crystal & space group & case & theory & remark & result \\
\hline
Zn7S6Se & R3m & neutral zinc-site vacancy (V_Zn) (site 2 of 7), 42-atom cell & LDA & doubtful: the moment doesn't fit the electron count, so bands are partly filled on this k-mesh & net spin moment of the cell 0.872 μB; largest spin moment on one atom 0.097 μB \\
Mg2Zn6S7Se & Pm & P substituting for S (site 1 of 7), 1 in 14 & PBEsol & doubtful & net spin moment of the cell 0.333 μB; largest spin moment on one atom 0.119 μB \\
(100) LaCu2GaGe surface & P4/nmm & 4.2 Å film & PET-MAD-S 1.6 (machine-learned potential) & - & surface energy 1.33 J/m2 \\
FeAl5 & I4/mcm & - & PBEsol+SOC & - & density of states within about 0.4 eV of the Fermi level 0.606 states/eV per atom \\